Calculated properties

- TlIn2NpBr6 [R3]: r2SCAN+U energy above hull (E_hull) 52 meV/atom, mass per unit volume 4.79 g/cm3
- Pd3SnO6 [Cmmm]: r²SCAN mean Bader charge on palladium atoms 1.16 e, mean Bader charge on tin atoms 2.43 e, mean Bader charge on oxygen atoms -0.98 e
- Y4Te3Se [Cmmm]: r2SCAN+rVV10 DOS at the Fermi level 0.41 per eV per atom
- CaAuZn4 [Cmcm]: r²SCAN bare Drude plasma energy 5.65 eV, smallest eigenvalue of the unscreened plasma frequency tensor 5.40 eV, lowest-energy plasmon 11.02 eV, quasi-static Q_LSPR (−ε_1/ε_2) at 633 nm 1.6, absorptance averaged over the solar spectrum in the opaque limit 19 %, luminous transmittance of a 10 nm thick film 27 %
- MnPt5Bi [P4/mmm]: r²SCAN spectral width of the hyperbolic regime 0.00 eV, average imaginary part of the interband relative permittivity (800–2500 nm) 52
- Y4SnSbTe2 [P2/m]: r2SCAN+rVV10 DOS at E_F with SOC 0.25 per eV per atom
- Ag8Sn3 [C2/m]: r²SCAN ε″ (interband, 0.5 eV) 119, ε″ (interband, 0.75 eV) 64, ε″ (interband, 1 eV) 41, ε″ (interband, 1.25 eV) 27, ε″ (interband, 1.5 eV) 22, ε″ (interband, 2 eV) 16
- SrLa2C [P-3m1]: r²SCAN absolute value of the nuclear quadrupole coupling constant of lanthanum 25.9 MHz, max. NQR freq. (La) 5.54 MHz, EFG tensor eigenvalue V_zz for C 0.26 ×10²¹ V/m², electric field gradient asymmetry η at the carbon nucleus 0.00
- Fe2RuZnN [P4/mmm]: r²SCAN EFG tensor eigenvalue V_zz for Zn 3.94 ×10²¹ V/m², electric field gradient asymmetry η at the zinc nucleus 0.00, absolute value of the nuclear quadrupole coupling constant of zinc 11.6 MHz, max. NQR freq. (Zn) 3.49 MHz, EFG tensor eigenvalue V_zz for N 0.47 ×10²¹ V/m², electric field gradient asymmetry η at the nitrogen nucleus 0.00
- K4NaF5 [R-3m]: r²SCAN m_n* parallel to the (001) plane 0.55 mₑ, m_e*[001] 0.58 mₑ
- K2Cu2TiTe4 [C222]: r2SCAN+rVV10 EFG tensor eigenvalue V_zz for K -0.56 ×10²¹ V/m², electric field gradient asymmetry η at the potassium nucleus 0.28, absolute value of the nuclear quadrupole coupling constant of potassium 0.811 MHz, max. NQR freq. (K) 0.411 MHz, EFG tensor eigenvalue V_zz for Ti 0.45 ×10²¹ V/m², electric field gradient asymmetry η at the titanium nucleus 0.02
- Sr5Mg [C2/m]: r²SCAN incompressibility 13 GPa